| Formula | Functional | Energy relative to the initial configuration [eV] |
|---|---|---|
| Si: the Si(001) surface with 1 B, 2 P and 2 H added, and 2 Si removed, structure c9e5cf | PBEsol | -2.21 |